First-principles data

Si_Se in 1T-vanadium diselenide (P-3m1, #164) (1 in 18) was studied in BEEF-vdW (remark: doubtful: it includes the strain energy of another functional's geometry), where its substitutional energy equals 2.20 eV.
S substituting for N (site 2 of 3) in YWN3 (Pm) (1 in 21) was studied in DFT-r2SCAN, where its substitutional energy equals 0.45 eV.
Within DFT-PBEsol, P_S (next to 1 Hf) in HfBa2OS3 (Immm, #71) (1 in 15) is found to have a substitutional energy of 3.09 eV.
Ta substituting for Mo (site 1 of 2) in alpha-NiMoO4 (C2/m) (1 in 4) was studied in DFT-PBEsol, where its substitutional energy equals -1.57 eV.
Within DFT (LDA), Ga_B in NaBC (P-6m2, #187) (1 in 12) (remark: doubtful: it includes the strain energy of another functional's geometry) is found to have a substitutional energy of 2.64 eV.
Ga_Al (4-fold site) in Al2PdLa2 (C2/m, #12) (1 in 12) was studied in PET-OMat-S (machine-learned potential), where its substitutional energy equals -0.18 eV.
Se_I (site 2 of 5) in niobium pentaiodide (NbI5) (P2_1/c, #14) (1 in 20) was studied in SevenNet-0+D3(BJ) (machine-learned potential), where its substitutional energy equals 0.73 eV.
Ag_Ni (5-fold site) in Ni3CuSr2Sb4 (C222, #21) (1 in 9) was studied in DFT (LDA) (remark: doubtful: it includes the strain energy of another functional's geometry), where its substitutional energy equals 0.53 eV.
Sc_Cu in CuCaO2 (P4/mmm, #123) (1 in 8) was studied in r2SCAN+D3(BJ), where its substitutional energy equals -5.15 eV.
Within SevenNet-0 (machine-learned potential), Zr_Hf (site 1 of 2) in Hf4C2SbAs (P-6m2, #187) (1 in 16) is found to have a substitutional energy of 0.03 eV.
Sb_Zn in orthorhombic copper zinc silicon selenide (1 in 4) was studied in DFT-HSE06 (remark: doubtful: it includes the strain energy of another functional's geometry), where its substitutional energy equals 2.93 eV.
Within DFT-PBEsol, Ge_Ga in GaCuPd2Sc4 (R-3m, #166) (1 in 4) is found to have a substitutional energy of -0.30 eV.
Zr_La in Co4LaCaGe4 (P4/mmm, #123) (1 in 4) was studied in PET-OMat-S (machine-learned potential), where its substitutional energy equals 0.92 eV.
Sc_Mo in molybdenum mononitride (MoN) (P3m1, #156) (1 in 18) was studied in DFT-HSE06, where its substitutional energy equals -4.01 eV.
Y_La (site 1 of 2) in Sn4La3Ca3 (Amm2, #38) (1 in 9) was studied in BEEF-vdW (remark: doubtful: it includes the strain energy of another functional's geometry), where its substitutional energy equals 0.34 eV.
Cd_Ga in GaLiK2As2 (Cmce, #64) (1 in 4) was studied in PET-OMat-S (machine-learned potential), where its substitutional energy equals 0.59 eV.